ZnGaAsS [R3m], (11-20) surface, 9.8 Å film by r2SCAN+D3(BJ) => E<sub>surf</sub> 0.76 J m⁻²
Mg6MnGa2 [P-62m], (10-10) surface, 20.8 Å film by hybrid DFT (HSE06) (remark: not the ground state; doubtful: it includes the strain energy of another functional's geometry) => E<sub>surf</sub> 0.69 J m⁻²
Mo<sub>2</sub>W<sub>4</sub>NbTa [P-4m2] by hybrid DFT (HSE06) => DOS within ~0.4 eV of E<sub>F</sub> 0.358 states/eV per atom
CdPb<sub>2</sub>S<sub>2</sub>Se [I4/mmm], gallium substituting for lead (Ga<sub>Pb</sub>), 1 in 10 by DFT (r2SCAN) => substitution energy E<sub>sub</sub> 0.90 eV
Al<sub>4</sub>In<sub>4</sub>P<sub>7</sub>As [P2] by DFT (r2SCAN) => a 5.705 Å, b-axis lattice constant 5.718 Å, unit-cell parameter c 11.39 Å
silicon(IV) oxide (SiO<sub>2</sub>) [P2<sub>1</sub>2<sub>1</sub>2<sub>1</sub>], gold substituting for silicon (Au<sub>Si</sub>) (site 2 of 2), 1 in 16 by DFT-PBEsol => theoretical maximum bandgap in the neighbourhood of the Fermi energy 2.773 eV, theoretical HOMO-LUMO gap 0.335 eV [experiment: undoped SiO2 (phase not stated): band gap = 9.0 eV (indirect)]
SnRuLi<sub>2</sub>O<sub>6</sub> [Pnn2], (100) face, 4.9 Å film by DFT-PBEsol => ionization potential 5.83 eV
RhIr<sub>2</sub> [I4/mmm], (100) face, 4.0 Å film by DFT (r2SCAN) => average distance from each atom to its closest neighbor 2.541 Å, distance between the top and bottom atomic planes of the slab 2.503 Å, minimum nearest-neighbour distance 2.472 Å
Bi<sub>4</sub>InSe<sub>7</sub> [P-3m1], neutral bismuth vacancy (V<sub>Bi</sub>) (site 2 of 2), 36-atom cell by r2SCAN+D3(BJ) => mean radial shift ⟨Δr⟩ of the defect's first neighbours (negative if inward) 0.137 Å, largest atomic shift in the host crystal 0.222 Å
BiTeCl [P63mc], sheet, 2 layers by rev-vdW-DF2 => orientationally averaged effective hole mass (harmonic average) 1.488 m₀
NiMoTiHf [F-43m], (110) face, 8.8 Å film by DFT-PBEsol => DOS within ~0.2 eV of E<sub>F</sub> 0.865 states/eV per atom
TiNbCSn [P-3m1], neutral Nb-on-Ti antisite, 32-atom cell by OFR2 => DOS within ~0.4 eV of E<sub>F</sub> 0.534 states/eV per atom